Simulation summary

[r2SCAN+D3(BJ)] Bi5S5SbTe4 (Cm): volumetric mass density = 6.788 g/cm^3, avg. NN distance rNN = 2.821 Å, cell parameter a = 21.40 Å, unit-cell parameter b = 4.160 Å, lattice parameter c = 10.25 Å, β (conventional cell) = 100.0 degrees
[GGA-PBEsol] AlKSe2 (C2/c): volumetric mass density = 3.198 g/cm^3, avg. NN distance rNN = 2.631 Å, cell parameter a = 8.031 Å, unit-cell parameter b = 10.95 Å, lattice parameter c = 6.074 Å, β (conventional cell) = 119.4 degrees
[r²SCAN] As2BiSbY4 (P2/m): volumetric mass density = 6.297 g/cm^3, avg. NN distance rNN = 2.979 Å, cell parameter a = 7.368 Å, unit-cell parameter b = 4.253 Å, lattice parameter c = 7.454 Å, β (conventional cell) = 109.2 degrees
[r2SCAN+D3(BJ)] HfSe2Te4Ti2 (C2/c): volumetric mass density = 6.512 g/cm^3, avg. NN distance rNN = 2.666 Å, cell parameter a = 6.521 Å, unit-cell parameter b = 11.30 Å, lattice parameter c = 13.04 Å, β (conventional cell) = 90.37 degrees